Within PBEsol on HSE06 geometries, Zn(La) in A-type La₂O₃ (charge -2, spin 1/2, about Cs symmetry, nucleus: La with 7 O at 2.38 to 2.74 Å, 5.51 Å from the atom with the most spin, mean of 2 alike) (remark: this charge is never the stable one; the isotropic part lacks core polarization) is found to have a ¹³⁹La isotropic hyperfine coupling constant of 31.2 MHz and an anisotropic ¹³⁹La hyperfine coupling constant b (A∥ = a + 2b) of 1.21 MHz.